DFT results

We ran HSE06 on Si on N's site next to a vacancy of N in beta-Si3N4 in P63/m (charge -3, spin 1/2, on the N site with 3 Si at a mean 1.74 Å and the N site with 3 Si at a mean 1.74 Å, about C1 symmetry, nucleus: N with 3 Si at 1.71 to 1.86 Å, 1.86 Å from the atom with the most spin) and found that its principal ¹⁴N hyperfine value (smallest in size) is 49.3 MHz, its principal ¹⁴N hyperfine value (middle in size) is 49.6 MHz, its principal ¹⁴N hyperfine value (largest in size) is 56.6 MHz and its core-polarization part of the isotropic ¹⁴N hyperfine coupling is -1.40 MHz.